Simulation summary

compound, symmetry, functional, result
tetragonal Mo3TaW2, P4/mmm, DFT (r2SCAN), resistivity times mean free path along worst axis 9.42 ×10⁻¹⁶ Ω m²
orthorhombic B7MnSc3, Cmcm, DFT (r2SCAN), resistivity times mean free path along worst axis 53.1 ×10⁻¹⁶ Ω m²
rhombohedral AlCu2RhSc4, R-3m, DFT (r2SCAN), resistivity times mean free path along worst axis 21.4 ×10⁻¹⁶ Ω m²
Sc12Mn5C15, P-62m, DFT (r2SCAN), resistivity times mean free path along worst axis 67.9 ×10⁻¹⁶ Ω m²; spin polarisation of current -40 %
Ta6Nb5Pt, Immm, DFT (r2SCAN), resistivity times mean free path along worst axis 10.7 ×10⁻¹⁶ Ω m²
Ac2IrBr, R-3m, r²SCAN+rVV10, resistivity times mean free path along worst axis 239 ×10⁻¹⁶ Ω m²
tetragonal Fe4InRh5, P4/mmm, DFT (r2SCAN), resistivity times mean free path along worst axis 460 ×10⁻¹⁶ Ω m²
tetragonal Ir2LaSb2, P4/nmm, DFT (r2SCAN), resistivity times mean free path along worst axis 26.0 ×10⁻¹⁶ Ω m²; spin polarisation of current 14 %
hexagonal Ag2GdZn3, P6/mmm, DFT (r2SCAN), resistivity times mean free path along worst axis 16.7 ×10⁻¹⁶ Ω m²
tetragonal Ca2Ga3Ir4Sn, P-4m2, DFT (r2SCAN), resistivity times mean free path along worst axis 33.4 ×10⁻¹⁶ Ω m²
rhombohedral Ni2PtSr, R-3m, DFT (r2SCAN), resistivity times mean free path along worst axis 73.8 ×10⁻¹⁶ Ω m²
Sr2CaAu4Zn3, P-4m2, DFT (r2SCAN), resistivity times mean free path along worst axis 24.3 ×10⁻¹⁶ Ω m²